- hexagonal LaAu$_2$Zn$_3$ intermetallic (P6/mmm): SevenNet-l3i5 (machine-learned potential) cell volume per atom 20 Å³/atom
- rhombohedral tungsten carbide WC$_2$ (R-3m): GGA-PBEsol cell volume per atom 9 Å³/atom